Computed values

Formula & Symmetry & Functional & Result \\
\hline
SrGaSbO5 & C2/c & r2SCAN & Ga 4s PDOS per atom integrated over occupied states 0.5; centre of gravity of the occupied Ga 4s states with respect to the top of the valence band -5.42 eV; Ga 4p PDOS per atom integrated over occupied states 0.8; centre of gravity of the occupied Ga 4p states with respect to the top of the valence band -3.10 eV; Sb 5s PDOS per atom integrated over occupied states 0.7; centre of gravity of the occupied Sb 5s states with respect to the top of the valence band -7.89 eV \\
orthorhombic Gd3 La1 O16 V4 & No. 21 & r2SCAN & Gd 4f PDOS per atom integrated over occupied states 7.1; centre of gravity of the occupied Gd 4f states with respect to the top of the valence band -1.98 eV; V 3d PDOS per atom integrated over occupied states 2.9; centre of gravity of the occupied V 3d states with respect to the top of the valence band -2.90 eV; O 2p PDOS per atom integrated over occupied states 4.8; centre of gravity of the occupied O 2p states with respect to the top of the valence band -1.84 eV \\
orthorhombic K2 S4 Zr1 & No. 61 & r2SCAN+rVV10 & K 3p PDOS per atom integrated over occupied states 6.0; centre of gravity of the occupied K 3p states with respect to the top of the valence band -13.15 eV; Zr 4d PDOS per atom integrated over occupied states 2.6; S 3p PDOS per atom integrated over occupied states 4.7; centre of gravity of the occupied S 3p states with respect to the top of the valence band -2.22 eV \\
Ga4SnBi & F-43m & r2SCAN & Sn 5p PDOS per atom integrated over occupied states 2.0; mean energy of the filled tin 5p states measured from the Fermi level -3.13 eV; Bi 6s PDOS per atom integrated over occupied states 1.8; mean energy of the filled bismuth 6s states measured from the Fermi level -10.58 eV; Bi 6p PDOS per atom integrated over occupied states 2.7; mean energy of the filled bismuth 6p states measured from the Fermi level -3.01 eV \\
triclinic (C4H10N2)(C6H6O2) & No. 2 & r2SCAN+rVV10 & C 2p PDOS per atom integrated over occupied states 2.8; centre of gravity of the occupied C 2p states with respect to the top of the valence band -5.60 eV; H 1s PDOS per atom integrated over occupied states 0.6; centre of gravity of the occupied H 1s states with respect to the top of the valence band -6.19 eV; O 2p PDOS per atom integrated over occupied states 4.7; centre of gravity of the occupied O 2p states with respect to the top of the valence band -4.97 eV \\
Li2CuO2 & C2/m & r2SCAN+U & Cu 3d PDOS per atom integrated over occupied states 9.2; centre of gravity of the occupied Cu 3d states with respect to the top of the valence band -4.03 eV; O 2p PDOS per atom integrated over occupied states 5.3; centre of gravity of the occupied O 2p states with respect to the top of the valence band -2.92 eV \\
tetragonal Pd1 Si2 Sr1 Zn1 & No. 119 & r2SCAN & Pd 4d PDOS per atom integrated over occupied states 9.4; mean energy of the filled palladium 4d states measured from the Fermi level -3.48 eV; Zn 3d PDOS per atom integrated over occupied states 9.9; mean energy of the filled zinc 3d states measured from the Fermi level -7.60 eV; Si 3p PDOS per atom integrated over occupied states 3.5; mean energy of the filled silicon 3p states measured from the Fermi level -2.96 eV \\
Sc8AuGa2 & C2/m & r2SCAN & Ga 4p PDOS per atom integrated over occupied states 2.9; mean energy of the filled gallium 4p states measured from the Fermi level -2.04 eV \\